Simulation summary

Crystal; Symmetry; Case; Method; Remark; Result
amorphous InGaZnO4 (cooled at 270 K/ps); -; O atom (bonded to 2 In and 2 Zn at 1.99 to 2.09 Å), defect-free, quenched sample 3; r2SCAN with semicore states; "such values missed their lab check; a learned potential made the glass"; oxygen-17 quadrupolar coupling C_Q -2.32 MHz
amorphous SiO₂ with 4.1×10¹⁴ OH/cm²; -; "reaction O-[C3H9Si]* + Ru(EtCp)2 → O-Ru(EtCp)* + [C3H9Si]EtCp (Ru(EtCp)2 = bis(ethylcyclopentadienyl)ruthenium) at a full inhibitor layer of (diethylamino)trimethylsilane (bound by SiMe3(NEt2) + H* → SiC3H9* + C4H11N; 2.8 per nm²), less one molecule per cell,, 1.45 nm² supercell, gas pressure 10 Pa"; transition-state theory on HSE06-D3(BJ)//r2SCAN+rVV10; "not checked against measurements; a higher saddle may lie on the way; from a constrained structure, not a true saddle; one patch of a glass that a learned potential made; the slab has a lower form; with estimated vibrations"; log10[k(250 °C)/s⁻¹] for the adsorbed precursor state reacting -30.2
amorphous Si₃N₄ terminated with 4.3 F atoms and 4.3 NH groups per nm²; -; etch step (*N)3SiF + HF(g) → (*N)2SiF2 + *NH (HF breaking the Si-N back bond), 1.16 nm² slab cell, reaction at the Si with starting bonds of 1.58 Å to F and 1.73, 1.77 and 1.80 Å to N, of which the 1.80 Å one is cleaved; r2SCAN+rVV10; "this method missed its lab check on barriers; its edge-sharing tetrahedra may be unusually reactive; one patch of a glass that a learned potential made; one site of one small amorphous model; the surface is metastable, as it has a lower form"; "reaction barrier measured from the adsorbed initial state 0.97 eV; ΔE_TS vs. isolated reactants 0.47 eV; E_a,rev 2.52 eV"
β-ZrF4(100) with one added ZrF4 unit; -; reaction Zr(hfac)4* → Zr(hfac)4(g) at the added Zr atom (originally bonded to 6 F), 1.54 nm² cell; ωB97M-V//r2SCAN+rVV10; "not checked against measurements; a state may be metastable; crowded by its periodic images"; energy to desorb the etch product 2.24 eV
Si₂Ti; Fddd; freestanding 0.64 nm thick membrane with (001) surface orientation, made, a < b < c setting, 3 atomic planes, ordered Cl adatoms on the top face, coverage 5.1 nm⁻²; RPBE on rescaled r2SCAN geometries; this method missed its lab check on elements' work functions; electron work function W, mean of the top and bottom sides 4.67 eV
the second intermediate in the aqueous cleavage of the Zr-O bond of Zr(OH)2F-OZr(OH)3 (a cluster model of ZrO2) by HF with H3O⁺; -; "3 further explicit waters, etchant at 1 mol/L, its parts already together, a path on which the metal first binds the new group; at this point: with the bond whole and a new group other than water on the metal"; B3LYP-D4/C-PCM; -; zirconium–oxygen separation along the bond to the leaving group 2.134 Å
the gas-phase reaction Mo(NH2)5 → Mo(NH2)4 + NH2; -; -; a collision-limit estimate on r2SCAN-D4//PBE0-D3(BJ); not checked against measurements; "upper-bound log10 k(p→∞) at 200 °C, with k in s⁻¹ -13.7; upper-bound log10 k(p→∞) at 300 °C, with k in s⁻¹ -8.4; upper-bound log10 k(p→∞) at 400 °C, with k in s⁻¹ -4.7"
Ir_2 cluster adsorbed on a freestanding MoS₂ monolayer with a top-side S vacancy concentration of 1/16; -; adsorption only, no surface reaction; rev-vdW-DF2; "the same calculation in r2SCAN+rVV10 missed its lab check; only one of the forms has an atom in the vacancy"; energy of the heaped or upright form less the flat-lying form 3.19 eV